Computed values

r2SCAN on r2SCAN+rVV10 geometries run on hydroxylated hexagonal La2O3(0001), with 10.0 OH per nm², B atom (in B2H6; bonded to 3 H, and to O of the surface) of reacted B2H6 (rearranged), coverage 0.83 per nm² (remark: one of several forms of this termination; the surface is metastable, as it has a lower form; other products may be lower; a little less sure, as it converged slowly) finished: Bader charge of B (with the core hole, counting its charge) = 0.68 e, adsorbate's gain of Bader electrons with the core hole (which overstates the charge transfer) = 0.51
r²SCAN run on 4H-SiC, B(C)–B(C) complex, 4H polytype, charge 0, on the C site with 4 Si at 1.89 Å, atom: B with 4 Si at 1.93 to 2.05 Å, part of the defect finished: Bader charge of B (ground state) = -2.13 e
r²SCAN run on hexagonal BN, N(B)–N(B) complex, at the measured lattice, charge 0, atom: B with 3 N at 1.44 to 1.49 Å, 2.5 Å from the defect finished: Bader charge of B (ground state) = 2.21 e, change in the Bader charge of B (from the perfect crystal) = -0.01 e
r²SCAN run on Mg1 O1 [Fm-3m, no. 225], B(Mg)–V(Mg) complex, charge -1, atom: B with 3 O at 1.39 to 1.46 Å and 2 Mg at 2.39 Å, part of the defect finished: Bader charge of B (ground state) = 2.33 e